Simulation summary

alpha-cristobalite SiO2 (101) surface carrying 4.9 × 10¹⁴ single silanols/cm², band of the O-H stretch of OH bonded to Si (one mode per cell) at the reacting site after the step O-SiMe3* + MoO2Cl2 → O-MoO2Cl* + SiMe3Cl (earlier: SiMe3(NMe2) binds at O-H and loses NMe2 as HNMe2), 1.6 nm² supercell
functional: PBEsol
remark: not checked against measurements; the product may have lower forms; rough, from few k-points
infrared band strength per cell, summed over the two in-plane axes: 5.7 km/mol